{"compound": "ordered Mg0.25Hg0.25Zn0.5Se", "space_group": "I-42m", "system": "Ag_Zn center, 1 in 8", "method": "SCAN+rVV10", "theoretical max. energy gap near EF [eV]": 1.090, "theoretical energy gap between occupied and unoccupied states [eV]": 0.000}
{"compound": "BiSF", "system": "O_S center in a sheet, 14.3% O", "method": "hybrid DFT (HSE06)", "theoretical max. energy gap near EF [eV]": 2.732, "theoretical energy gap between occupied and unoccupied states [eV]": 2.732}